First-principles data

HfWO5 (Pmn21), +1% biaxial strain in the (010) plane by DFT-PBE → orientationally averaged effective hole mass (harmonic average) 3.522 m_e, E(ε) − E(0) 3.084 meV atom⁻¹, mean biaxial stress (tension positive) 3.577 GPa
InScN2 (P3m1) by DFT (LDA) (remark: doubtful) → orientationally averaged effective hole mass (harmonic average) 0.647 m_e
CuMnO2 (P-1), +2.4% biaxial strain in the (100) plane by TPSS (remark: doubtful) → orientationally averaged effective hole mass (harmonic average) 2.267 m_e
M'-YTaO<sub>4</sub> (P2/c), biaxially strained by +2% in the (010) plane by DFT-PBE → orientationally averaged effective hole mass (harmonic average) 1.897 m_e, E(ε) − E(0) 9.645 meV atom⁻¹, mean biaxial stress (tension positive) 5.926 GPa